DFT results

Task: estimate the PBEsol, with HSE06's band energies result for AlVO4 [Imma, #74] (carriers: holes).
Answer: hole mobility μ_h along the most favorable axis, calculated with full matrix elements 28 cm²/(V s), weighted hole mobility μ(m*_DOS/m_e)^(3/2) 42 cm²/(V s), hole momentum relaxation time 19 fs, magnitude of the Seebeck coefficient at a hole concentration of 10¹⁸ cm⁻³ in that model 510 uV/K, ρ_acoustic/ρ_total for holes, to the nearest 5% 5 % and hole density-of-states effective mass (HSE06 bands) 1.57 m₀

Task: estimate the PBEsol, with HSE06's band energies result for Cu2AuNbTe4 [P-42m, #111] (carriers: holes).
Answer: hole mobility μ_h along the most favorable axis, calculated with full matrix elements 860 cm²/(V s), μ_p in the basal plane of a uniaxial (tetragonal, trigonal or hexagonal) crystal 690 cm²/(V s), hole mobility μ_h along the tetragonal, trigonal or hexagonal c axis 860 cm²/(V s), weighted hole mobility μ(m*_DOS/m_e)^(3/2) 160 cm²/(V s), hole momentum relaxation time 170 fs and magnitude of the Seebeck coefficient at a hole concentration of 10¹⁸ cm⁻³ in that model 350 uV/K